DFT results

AgAcOS (P4/nmm); r2SCAN meta-GGA; mean Bader basin volume (Ag) 18.9 Å³; mean Bader basin volume (Ac) 22.6 Å³; mean Bader basin volume (O) 13.9 Å³; mean Bader basin volume (S) 25.0 Å³
SnTiCs2O4 (Pmmn); r2SCAN meta-GGA; mean Bader basin volume (Cs) 34.0 Å³; mean Bader basin volume (Ti) 8.4 Å³; mean Bader basin volume (Sn) 24.7 Å³; mean Bader basin volume (O) 17.5 Å³
ordered W0.5Mo0.5Rh2 (C2/m); r2SCAN meta-GGA; mean Bader basin volume (W) 13.6 Å³; mean Bader basin volume (Mo) 12.9 Å³; mean Bader basin volume (Rh) 14.8 Å³
CuFeN6OC5 (I4mm); r2SCAN meta-GGA; mean Bader basin volume (Cu) 9.7 Å³; mean Bader basin volume (Fe) 7.5 Å³; mean Bader basin volume (C) 10.8 Å³; mean Bader basin volume (O) 15.7 Å³; mean Bader basin volume (N) 18.5 Å³